DFT results

Calculations on a Si vacancy with added 4 H near the interface of SiO2 on Si(001) (model 3) (distance from interface 1 into the Si: 3.4 Å) with DFT-r2SCAN (remark: one site in one model; includes a wider rearrangement of the stack; not checked against measurements) yield a binding energy (positive if bound) relative to 4 separate atoms of interstitial H 8.3 Å into the Si (Fermi level at the CBM of Si) of 8.16 eV.